{"compound": "monoclinic Fe₃Pt₆MnNi₂", "space_group": "C2/m", "method": "PBEsol", "remark": "not the ground state", "N(E) within ~0.4 eV of EF [states/eV per atom]": 0.978, "spin polarisation of the electronic states near the Fermi level [%]": -26.89, "G_Hill [GPa]": 101.8, "Young's modulus E in the Hill approximation [GPa]": 266.2, "ω_max(Γ) of the simulation cell [1/cm]": 253.2, "maximum site-projected spin moment [μB]": 3.474}
{"compound": "tetragonal ZrPd₈", "space_group": "I4/mmm", "method": "mBEEF", "N(E) within ~0.4 eV of EF [states/eV per atom]": 0.861}
{"compound": "LaAl3", "space_group": "R-3m", "method": "PBEsol", "N(E) within ~0.4 eV of EF [states/eV per atom]": 0.564, "energy per atom referenced to the P63/mmc structure [meV atom⁻¹]": 47.94}
{"compound": "tetragonal Ag₄In", "space_group": "I4/m", "method": "SG4", "N(E) within ~0.4 eV of EF [states/eV per atom]": 0.279}